Simulation summary

orthorhombic InPd<sub>4</sub>Ni (Cmmm); DFT (PBEsol); K<sub>0</sub> 183 GPa
orthorhombic cadmium orthosilicate (Pbam); SevenNet-l3i5 (machine-learned potential); enthalpy of formation -1.63 eV atom⁻¹
monoclinic Ga<sub>2</sub>Si<sub>2</sub>O<sub>7</sub> (C2/m); DFT (PBEsol); density 4.459 g/cc; avg. NN distance r<sub>NN</sub> 1.689 angstrom; a 6.145 angstrom; unit cell dimension b 8.181 angstrom; lattice parameter c 4.684 angstrom; angle between the a and c axes of the conventional cell 103.4 °
tetragonal ordered Ga<sub>0.6</sub>Al<sub>0.4</sub>As (I-4m2), -1.5% [100] uniaxial strain; r2SCAN meta-GGA; reciprocal of the direction-averaged inverse hole effective mass 0.193 m0; E(ε) − E(0) 2.039 meV/atom; longitudinal stress in uniaxial tension (+) or compression (−) -1.880 GPa